Calculations on the complex formed by a S substitutional and C in an interstitial position (S_Si–C_i) in diamond cubic silicon [Fd-3m] (charge +1, spin 1/2, about Cs symmetry, nucleus: Si with 4 Si at 2.35 Å, 5.43 Å from the atom with the most spin, mean of 2 alike) with DD-PBE0 on HSE06 geometries yield an integrated spin magnetization in the atom's Voronoi volume of 0.008 electrons.
Calculations on interstitial H in 4H-SiC [P63mc] (4H polytype, charge 0, spin 1/2, about C3v symmetry, nucleus: Si with 4 C at 1.88 to 1.89 Å, 2.48 Å from the atom with the most spin, mean of 3 alike) with HSE06 (remark: this charge is never the stable one) yield an integrated spin magnetization in the atom's Voronoi volume of 0.004 electrons, a Ns↑ − Ns↓ in the atom's PAW sphere of 0.002 electrons, a p-orbital spin population in the atom's PAW sphere of 0.002 electrons and a d contribution to the site's PAW-sphere spin magnetisation of -0.001 electrons.
Calculations on substitutional Ni on the Hf site (Ni_Hf) in monoclinic hafnium oxide (charge +1, spin 1/2, about C1 symmetry, nucleus: Hf with 7 O at 2.03 to 2.40 Å, 2.4 Å from the atom with the most spin) with r2SCAN on HSE06 geometries (remark: a lower, rearranged state exists; the ground state is unsure) yield an integrated spin magnetization in the atom's Voronoi volume of -0.009 electrons.